DFT results

r2SCAN+rVV10 run on antipolar Pbca HfO2 (211) slab in vacuum (5 cation layers), reference cell for hkl: 10.0 × 5.2 × 5.0 Å, adsorbate loading per face: 3 HF per 89 Å² (remark: not checked against measurements) finished: average cation–F bond length for surface F coordinated to 1 cation = 1.98 Å, mean q_Bader of surface F bound to 1 cation = -0.74 e, avg. bond length of surface O (CN = 3) = 2.13 Å, average Bader charge on surface O atoms bonded to 3 cations = -1.31 e, avg. bond length of surface O (CN = 4) = 2.16 Å, average Bader charge on surface O atoms bonded to 4 cations = -1.34 e
r2SCAN+rVV10 run on freestanding Hf0.5Zr0.5O2 membrane with (111) faces and 5 cation layers, derived from the centrosymmetric Pbcn polymorph, 2 O replaced (2 F for each) per 48 Å² surface cell per side, layer-by-layer Hf/Zr ordering, indices of the 4.9 × 5.7 × 5.2 Å bulk cell (remark: not checked against measurements) finished: mean bond length of F bound to 1 cation (at the face with the lower vacuum level) = 1.90 Å, mean Bader charge of F bound to 1 cation (at the face with the lower vacuum level) = -0.68 e, mean d(M–F_2c) on the lower-E_vac face = 2.11 Å, average QTAIM atomic charge of F coordinated to 2 cations at the surface with the lower vacuum level = -0.75 e, mean d(M–O_2c) on the lower-E_vac face = 1.96 Å, average QTAIM atomic charge of O coordinated to 2 cations at the surface with the lower vacuum level = -1.24 e